According to r²SCAN+rVV10 shifted to the HSE06 gap, Dy2 K3 Se6 Tm1 (#12) has an index of refraction at 589 nm for light polarized perpendicular to the ab-plane of 2.30, a n (E ∥ a, λ = 589 nm) of 2.47 and a n<sub>b</sub>(589 nm) of 2.47.

According to r²SCAN shifted to the HSE06 gap, calcium magnesium silicide (#129) has a RI at 589 nm (polarization ⊥ c) of 5.31 and a refractive index n<sub>c</sub> at 589 nm of 5.66.

At the r²SCAN+rVV10 shifted to the HSE06 gap level, Bi2 Br9 Cs1 Rb2 (#164) shows a RI at 589 nm (polarization ⊥ c) of 2.19 and a refractive index n<sub>c</sub> at 589 nm of 2.21.

According to r²SCAN+rVV10 shifted to the HSE06 gap, FrBiSe2 (R-3m) has a RI at 589 nm (polarization ⊥ c) of 3.72 and a refractive index n<sub>c</sub> at 589 nm of 3.21.

At the r²SCAN+rVV10 shifted to the HSE06 gap level, C<sub>24</sub>H<sub>48</sub>N<sub>2</sub>O<sub>2</sub> (#2) shows a principal refractive index at 589 nm (55° from a) of 1.60, a principal refractive index at 589 nm (39° from a) of 1.61 and a refractive index n for 589 nm light polarised at 25° to the c axis of 1.62.

According to r²SCAN shifted to the HSE06 gap, Bi10 O24 Se3 (#5) has an index of refraction at 589 nm for light polarized perpendicular to the ab-plane of 2.18, a n<sub>b</sub>(589 nm) of 2.23 and a n (E ∥ a, λ = 589 nm) of 2.26.

At the r²SCAN+U+rVV10 shifted to the HSE06 gap level, Au1 Cs2 Ni1 O4 (#43) shows a n (E ∥ a, λ = 589 nm) of 2.16, a n<sub>b</sub>(589 nm) of 1.93 and a refractive index n<sub>c</sub> at 589 nm of 1.64.

According to r²SCAN shifted to the HSE06 gap, Ca1 In2 P2 (#194) has a RI at 589 nm (polarization ⊥ c) of 3.60 and a refractive index n<sub>c</sub> at 589 nm of 3.91.

According to r²SCAN shifted to the HSE06 gap, Ga1 O6 Tb1 Te1 (#149) has a RI at 589 nm (polarization ⊥ c) of 1.90 and a refractive index n<sub>c</sub> at 589 nm of 1.87.

According to r²SCAN shifted to the HSE06 gap, Cu3 P1 S2 Se2 (#31) has a n (E ∥ a, λ = 589 nm) of 3.29, a n<sub>b</sub>(589 nm) of 3.67 and a refractive index n<sub>c</sub> at 589 nm of 3.55.

At the r²SCAN shifted to the HSE06 gap level, KAu2F7 (C2/c) shows a refractive index n for 589 nm light polarised at 7° to the c axis of 1.52, a n<sub>b</sub>(589 nm) of 1.68 and a n (λ = 589 nm, E nearly ⊥ bc) of 1.75.

According to r²SCAN+rVV10 shifted to the HSE06 gap, Bi2 K2 S6 U1 (#12) has an index of refraction at 589 nm for light polarized perpendicular to the ab-plane of 2.27, a n<sub>b</sub>(589 nm) of 2.57 and a n (E ∥ a, λ = 589 nm) of 2.60.